{"formula": "glassy MgSiO3", "case": "one H2 molecule, at one cell's bottleneck, in a ring of 1 Mg, 4 Si and 5 O atoms, centred 1.74 Å from the nearest atom of the undisturbed glass, closest contact H to O 2.10 Å, at the transition state", "xc": "r²SCAN+rVV10", "remark": "a learned potential made the glass", "Bader charge of the molecule [e]": -0.03, "bond length in the molecule [Å]": 0.736, "largest displacement of an atom of the glass [Å]": 0.49, "strain energy of the glass [eV]": 0.46}